DFT results

crystal  space group  functional  result
LiCu3Be(BF4)F8  #1  r2SCAN+rVV10  largest local moment 0.77 μB; magnetization 0.00 T
YBi(AsO4)2  #119  HSE  computed band-gap energy 4.81 eV
titanium gold carbide (Ti2AuC)  #194  isotropic Eliashberg theory in PBEsol  superconducting critical temperature T_c from the isotropic Eliashberg equations 1.7 K
cesium copper sulfide (CsCuS2)  #63  r²SCAN  volume per atom 35.4 Å³/atom
strontium lanthanum niobium oxide (SrLaNb2O6)  #225  r²SCAN  ΔE_f -3.04 eV/atom
PtRhSI5  #2  r2SCAN+rVV10, averaged at 300 K  average hole effective mass 1.46 mₑ
La2O2Te  #139  r²SCAN  magnetic moment per atom 0.00 μB per atom
ZnScON  #156  r²SCAN  optical dielectric constant calculated with r2SCAN 5.73